Simulation summary

Formula & Space group & System & Method & Computed band gap [eV] \\
\hline
TaSbO$_{5}$ & #6 & - & HSE06@PBE & 2.69 \\
Sc$_{2}$Ge$_{3}$Te$_{6}$ & #160 & - & rev-vdW-DF2 & 0.00 \\
HgZnSeTe & #156 & - & mBJ & 0.66 \\
In$_{3}$AlSb$_{2}$P$_{2}$ & #38 & on the lattice of In3AlAs2P2 & r2SCANh & 1.04 \\